1. Si(111) surface with each topmost Si atom bonded to one H atom, etch step (*Si)SiHCl2 + H2O(g) → *SiH + SiHCl2(OH)(g) (H2O breaking the last Si-Si back bond), 1.15 nm² surface cell: transition-state theory on rev-vdW-DF2//r²SCAN+rVV10 (remark: r2SCAN+rVV10 missed its lab check on barriers) log10 of the elementary-step rate per free surface site in s⁻¹ from the gas at p = 1 Torr and T = 25 °C -18.4, log10 of the elementary-step rate per free surface site in s⁻¹ from the gas at p = 1 Torr and T = 250 °C -9.5, log10 of the elementary-step rate per free surface site in s⁻¹ from the gas at p = 1 Torr and T = 600 °C -4.6, decadic logarithm of the barrier-crossing rate constant in s⁻¹ from the adsorbed state at 25 °C -12.7, decadic logarithm of the barrier-crossing rate constant in s⁻¹ from the adsorbed state at 250 °C -2.9